First-principles data

Task: estimate the DFT (r2SCAN) result for cubic Hf3TaN4 (Pm-3m).
Answer: formation energy from the elements -1.65 eV/atom

Task: estimate the r²SCAN+rVV10 result for monoclinic Sc4GeTe4 (C2/m).
Answer: G 36 GPa and Young's modulus of elasticity 87 GPa

Task: estimate the DFT (r2SCAN) result for tetragonal FeCo5Al4 (111) (P4/mmm).
Answer: E_surf 2.52 J m⁻²

Task: estimate the r²SCAN+rVV10 result for tetragonal AgIn3As2Se2 (P-4m2).
Answer: volumetric mass density 5.66 g/cm^3, decomposition energy ΔEd (compound minus competing phases) 11 meV/atom and cohesive energy (E_coh) 3.25 eV/atom